Relaxed structures from a DFT study of As on C's site next to interstitial C in C (Fd-3m)

They can include metastable forms, forms that only their symmetry keeps from distorting, and reference structures, such as a clean host or a free molecule. Many lattices were held, and may come from another functional. Learned potentials proposed many of the starting structures, and made any amorphous part.

A supercell with the defect (1 As and 96 C atoms, charge +2, net moment 1 μB), relaxed in r2SCAN:
97
Lattice="-7.1196 3.5598 3.5598 -7.1196 -5.3397 1.7799 0 1.7799 8.8994" pbc="T T T"
C -2.211 -0.472 1.346
C -4.007 -2.206 1.357
C -4.894 -3.117 2.228
C -3.119 -1.338 2.244
C -1.336 0.434 2.223
C -4.93 0.377 2.26
C -7.531 -4.044 3.101
C -5.788 -2.23 3.111
C -4.006 -0.456 3.122
C -7.535 -0.407 3.12
C -5.776 1.333 3.125
C -2.231 1.309 3.136
C -6.681 -3.115 3.996
C -4.91 -1.312 3.987
C -3.118 0.435 4.008
C -6.665 0.472 4.01
C -8.438 2.221 4.011
C -4.911 2.227 4.031
C -10.38 -3.249 4.124
C -8.371 -1.217 4.098
C -3.991 -2.144 4.843
C -11.159 -2.23 4.933
C -7.551 -2.205 4.915
C -9.344 -0.401 4.931
C -5.79 -0.423 4.892
C -2.212 -0.414 4.872
C -7.563 1.343 4.905
C -4.003 1.326 4.884
C -5.779 3.107 4.913
C -3.101 -1.252 5.74
C -8.458 -3.108 5.783
C -13.763 -1.361 5.783
C -10.236 -1.333 5.796
C -6.706 -1.283 5.797
C -1.321 0.448 5.768
C -8.47 0.476 5.813
C -4.905 0.459 5.778
C -6.681 2.231 5.794
C -3.11 2.189 5.757
C -7.555 -3.997 6.666
C -9.345 -2.229 6.673
C -5.848 -2.117 6.684
C -11.126 -0.446 6.683
C -7.591 -0.419 6.685
C -4.008 -0.404 6.662
C -9.35 1.344 6.693
C -5.799 1.33 6.672
C -2.204 1.307 6.651
C -7.562 3.116 6.678
C -6.666 -3.106 7.544
C -12.001 -1.337 7.579
C -8.459 -1.34 7.566
C -4.939 -1.242 7.572
C -10.25 0.443 7.576
C -3.109 0.449 7.56
C -6.703 0.462 7.568
C -8.465 2.234 7.568
C -4.908 2.186 7.556
C -6.673 4.004 7.574
C -11.119 -2.301 8.416
C -7.548 -2.238 8.443
C -9.359 -0.467 8.471
C -12.907 -0.434 8.459
C -5.804 -0.404 8.451
C -7.59 1.332 8.453
C -4.005 1.314 8.457
C -5.825 3.044 8.452
C -8.401 -3.199 9.31
C -10.152 -1.546 9.294
C -6.655 -1.335 9.317
C -8.474 0.441 9.346
C -12.133 0.628 9.268
C -6.706 2.191 9.349
C -4.907 0.447 9.355
C -3.098 2.156 9.36
C -4.946 3.816 9.404
C -9.255 -2.379 10.178
C -5.774 -2.226 10.229
C -7.536 -0.466 10.194
C -11.203 0.203 10.155
C -5.807 1.307 10.244
C -9.3 1.481 10.183
C -7.54 3.131 10.226
C -11.009 -1.07 10.322
C -4.053 2.982 10.305
C -8.336 -1.487 10.977
C -10.327 0.843 11.032
C -6.685 0.427 11.125
C -8.425 2.28 11.125
C -6.644 3.997 11.12
As -9.422 -0.449 11.932
C -12.878 -0.449 11.996
C -9.331 3.14 12.021
C -7.522 4.861 12.007
C -11.171 1.489 12.054
C -12.005 0.456 12.895
C -10.234 2.282 12.936

A supercell with the defect (1 As and 96 C atoms, charge +2, net moment 1 μB), relaxed in HSE06:
97
Lattice="-7.1196 3.5598 3.5598 -7.1196 -5.3397 1.7799 0 1.7799 8.8994" pbc="T T T"
C -2.212 -0.472 1.346
C -4.007 -2.206 1.357
C -4.894 -3.117 2.228
C -3.12 -1.338 2.244
C -1.336 0.435 2.223
C -4.93 0.377 2.26
C -7.531 -4.045 3.101
C -5.787 -2.23 3.111
C -4.007 -0.457 3.122
C -7.535 -0.406 3.12
C -5.775 1.333 3.124
C -2.231 1.308 3.136
C -6.681 -3.115 3.996
C -4.91 -1.313 3.988
C -3.118 0.435 4.007
C -6.664 0.472 4.01
C -8.438 2.222 4.01
C -4.911 2.226 4.031
C -10.382 -3.249 4.124
C -8.369 -1.216 4.1
C -3.991 -2.145 4.844
C -11.159 -2.229 4.933
C -7.55 -2.205 4.915
C -9.345 -0.4 4.932
C -5.789 -0.424 4.892
C -2.213 -0.414 4.873
C -7.563 1.343 4.905
C -4.003 1.326 4.884
C -5.78 3.107 4.913
C -3.101 -1.253 5.741
C -8.458 -3.108 5.783
C -13.763 -1.361 5.783
C -10.235 -1.333 5.796
C -6.706 -1.283 5.797
C -1.322 0.447 5.768
C -8.469 0.476 5.813
C -4.904 0.459 5.778
C -6.68 2.231 5.794
C -3.11 2.189 5.757
C -7.556 -3.997 6.666
C -9.345 -2.229 6.673
C -5.848 -2.118 6.685
C -11.126 -0.446 6.682
C -7.591 -0.419 6.685
C -4.008 -0.405 6.663
C -9.35 1.344 6.693
C -5.799 1.33 6.672
C -2.205 1.307 6.651
C -7.563 3.116 6.678
C -6.667 -3.106 7.544
C -12.002 -1.337 7.578
C -8.459 -1.34 7.566
C -4.938 -1.243 7.572
C -10.249 0.442 7.576
C -3.109 0.449 7.56
C -6.703 0.462 7.568
C -8.465 2.234 7.568
C -4.908 2.187 7.557
C -6.674 4.004 7.574
C -11.119 -2.3 8.416
C -7.548 -2.239 8.443
C -9.358 -0.468 8.47
C -12.908 -0.434 8.458
C -5.804 -0.404 8.451
C -7.59 1.331 8.453
C -4.005 1.314 8.457
C -5.826 3.044 8.451
C -8.401 -3.199 9.31
C -10.149 -1.545 9.292
C -6.655 -1.335 9.317
C -8.473 0.441 9.346
C -12.137 0.627 9.265
C -6.706 2.191 9.349
C -4.907 0.447 9.355
C -3.099 2.158 9.359
C -4.948 3.817 9.405
C -9.257 -2.378 10.178
C -5.774 -2.226 10.229
C -7.535 -0.465 10.194
C -11.203 0.205 10.153
C -5.807 1.308 10.244
C -9.3 1.48 10.183
C -7.54 3.131 10.226
C -11.008 -1.07 10.323
C -4.053 2.982 10.303
C -8.336 -1.487 10.976
C -10.326 0.844 11.033
C -6.685 0.427 11.126
C -8.424 2.28 11.125
C -6.644 3.997 11.12
As -9.42 -0.449 11.934
C -12.878 -0.449 11.996
C -9.331 3.139 12.021
C -7.522 4.861 12.007
C -11.171 1.488 12.055
C -12.005 0.456 12.895
C -10.234 2.282 12.936

A supercell with the defect (1 As and 96 C atoms, charge +2, net moment 1 μB), relaxed in PBEsol:
97
Lattice="-7.1196 3.5598 3.5598 -7.1196 -5.3397 1.7799 0 1.7799 8.8994" pbc="T T T"
C -2.211 -0.473 1.348
C -4.008 -2.207 1.357
C -4.894 -3.118 2.228
C -3.12 -1.339 2.245
C -1.336 0.435 2.223
C -4.933 0.375 2.26
C -7.529 -4.046 3.102
C -5.789 -2.231 3.111
C -4.006 -0.457 3.123
C -7.536 -0.407 3.118
C -5.775 1.332 3.125
C -2.23 1.309 3.135
C -6.684 -3.116 3.995
C -4.913 -1.313 3.988
C -3.118 0.436 4.008
C -6.666 0.472 4.011
C -8.437 2.221 4.011
C -4.911 2.226 4.033
C -10.385 -3.253 4.129
C -8.371 -1.216 4.097
C -3.991 -2.147 4.844
C -11.159 -2.229 4.934
C -7.554 -2.207 4.912
C -9.346 -0.402 4.93
C -5.791 -0.424 4.892
C -2.212 -0.412 4.871
C -7.563 1.342 4.905
C -4.003 1.328 4.886
C -5.778 3.107 4.915
C -3.101 -1.251 5.738
C -8.459 -3.108 5.783
C -13.76 -1.363 5.783
C -10.236 -1.334 5.796
C -6.71 -1.281 5.796
C -1.321 0.448 5.767
C -8.471 0.476 5.813
C -4.905 0.459 5.778
C -6.681 2.231 5.795
C -3.109 2.192 5.762
C -7.556 -3.997 6.665
C -9.345 -2.228 6.675
C -5.852 -2.116 6.684
C -11.126 -0.446 6.684
C -7.593 -0.418 6.685
C -4.008 -0.405 6.662
C -9.351 1.343 6.694
C -5.799 1.329 6.671
C -2.204 1.307 6.651
C -7.564 3.116 6.678
C -6.667 -3.106 7.544
C -12.002 -1.335 7.582
C -8.46 -1.339 7.569
C -4.94 -1.242 7.569
C -10.25 0.441 7.578
C -3.109 0.449 7.56
C -6.703 0.462 7.568
C -8.465 2.234 7.567
C -4.908 2.187 7.558
C -6.675 4.003 7.573
C -11.121 -2.295 8.424
C -7.548 -2.239 8.443
C -5.829 3.042 8.448
C -9.358 -0.466 8.475
C -12.911 -0.435 8.458
C -5.804 -0.404 8.45
C -7.59 1.331 8.452
C -4.005 1.314 8.457
C -8.398 -3.203 9.309
C -10.142 -1.541 9.306
C -6.653 -1.336 9.316
C -8.472 0.443 9.346
C -12.147 0.626 9.266
C -6.706 2.191 9.348
C -4.907 0.446 9.355
C -3.098 2.157 9.36
C -4.954 3.816 9.403
C -11.199 0.21 10.144
C -9.25 -2.384 10.18
C -5.772 -2.227 10.227
C -7.534 -0.466 10.194
C -5.808 1.306 10.244
C -9.29 1.489 10.178
C -7.537 3.134 10.226
C -11.002 -1.068 10.344
C -4.053 2.979 10.304
C -8.328 -1.494 10.974
C -10.321 0.861 11.016
C -6.686 0.426 11.125
C -8.42 2.283 11.125
C -6.641 3.998 11.119
As -9.433 -0.453 11.918
C -12.878 -0.45 11.994
C -9.33 3.14 12.021
C -7.519 4.859 12.008
C -11.17 1.487 12.051
C -12.003 0.454 12.891
C -10.233 2.281 12.935

A supercell with the defect (1 As and 96 C atoms, charge +2, net moment 1 μB), relaxed in RPBE:
97
Lattice="-7.1196 3.5598 3.5598 -7.1196 -5.3397 1.7799 0 1.7799 8.8994" pbc="T T T"
C -2.211 -0.472 1.347
C -4.008 -2.206 1.358
C -4.895 -3.117 2.228
C -3.119 -1.338 2.245
C -1.336 0.435 2.223
C -4.933 0.375 2.261
C -7.53 -4.046 3.102
C -5.789 -2.23 3.111
C -4.006 -0.457 3.123
C -7.537 -0.408 3.118
C -5.775 1.332 3.125
C -2.23 1.309 3.136
C -6.683 -3.116 3.995
C -4.913 -1.313 3.988
C -3.118 0.436 4.008
C -6.666 0.471 4.011
C -8.437 2.221 4.011
C -4.911 2.226 4.032
C -10.384 -3.253 4.13
C -8.372 -1.217 4.097
C -3.991 -2.146 4.843
C -11.159 -2.229 4.934
C -7.554 -2.207 4.912
C -9.346 -0.402 4.93
C -5.791 -0.424 4.892
C -2.211 -0.413 4.871
C -7.563 1.342 4.905
C -4.003 1.327 4.885
C -5.779 3.107 4.915
C -3.101 -1.251 5.738
C -8.459 -3.108 5.783
C -13.761 -1.363 5.783
C -10.236 -1.334 5.796
C -6.709 -1.282 5.795
C -1.32 0.448 5.767
C -8.47 0.476 5.813
C -4.905 0.459 5.778
C -6.681 2.231 5.795
C -3.109 2.191 5.76
C -7.555 -3.997 6.665
C -9.345 -2.228 6.674
C -5.85 -2.118 6.684
C -11.126 -0.446 6.683
C -7.592 -0.419 6.685
C -4.009 -0.404 6.662
C -9.35 1.344 6.694
C -5.799 1.33 6.672
C -2.205 1.307 6.651
C -7.563 3.116 6.678
C -6.666 -3.106 7.544
C -12.002 -1.336 7.58
C -8.459 -1.34 7.567
C -4.941 -1.242 7.57
C -10.25 0.441 7.577
C -3.109 0.449 7.56
C -6.703 0.462 7.568
C -8.465 2.234 7.567
C -4.908 2.188 7.558
C -6.674 4.004 7.573
C -11.121 -2.296 8.42
C -7.548 -2.239 8.443
C -5.826 3.045 8.449
C -9.358 -0.466 8.473
C -12.91 -0.435 8.457
C -5.805 -0.403 8.451
C -7.59 1.332 8.452
C -4.005 1.315 8.457
C -8.398 -3.202 9.308
C -10.145 -1.543 9.299
C -6.654 -1.336 9.316
C -8.473 0.442 9.346
C -12.142 0.624 9.263
C -6.705 2.192 9.349
C -4.907 0.447 9.355
C -3.098 2.158 9.36
C -4.95 3.818 9.406
C -11.202 0.209 10.148
C -9.252 -2.383 10.179
C -5.773 -2.227 10.228
C -7.535 -0.465 10.194
C -5.808 1.307 10.244
C -9.293 1.486 10.179
C -7.538 3.133 10.226
C -10.993 -1.068 10.345
C -4.053 2.979 10.306
C -8.329 -1.493 10.974
C -10.327 0.86 11.023
C -6.687 0.426 11.125
C -8.422 2.282 11.125
C -6.642 3.997 11.12
As -9.434 -0.454 11.919
C -12.877 -0.449 11.996
C -9.331 3.14 12.021
C -7.52 4.859 12.007
C -11.172 1.49 12.055
C -12.003 0.455 12.893
C -10.233 2.282 12.937
